Calculated properties

formula; space group; case; functional; remark; result; observed
niobium sulfide (Nb2S5); No. 25; -; DFT (PBE); -; DOS near E_F (about ±0.4 eV) 0.396 states/eV per atom; -
La-Fe-Ni compound LaFeNi4; No. 187; biaxially strained by +1.2% in the (11-20) plane; DFT (PBEsol); -; "lattice constant a 4.987 Å; lattice parameter c 3.962 Å; ρ_calc 8.460 g/cc; mean nearest-neighbor separation 2.508 Å; min. Fe–1NN distance 2.437 Å; distance from iron to the furthest atom in its first coordination sphere 2.461 Å"; -
hexagonal boron nitride; -; ε = +1.6% along [11-20], all other strain components zero; HSE06@PBE; -; theoretical band gap 4.73 eV; unstrained BN (hexagonal, P63/mmc): band gap 5.97 eV (bulk)
indium gallium arsenide (InGa5As6); No. 156; -; optB86b-vdW; doubtful: it includes the strain energy of another functional's geometry; E_f -0.26 eV atom⁻¹; -